DFT results

According to GGA-PBE, a neutral silicon-on-molybdenum antisite defect in W2MoSi6 in C222 (36-atom supercell, referenced to the pure elements) has an E_f of 4.66 eV.
At the PET-OMat-S (machine-learned potential) level, a neutral platinum vacancy (5-fold site) in YPt2Si2 in P4/nmm (30-atom supercell, referenced to the pure elements) shows an E_f of 3.06 eV.
At the GFN1-xTB (tight binding) level, a neutral C vacancy in Ge5Si2C in P3m1 (32-atom cell) shows an electronic density of states near the Fermi level (within about 0.4 eV) of 0.266 states/eV per atom.
At the LDA level, CdI2-type magnesium diiodide shows a calculated energy band gap of 3.30 eV.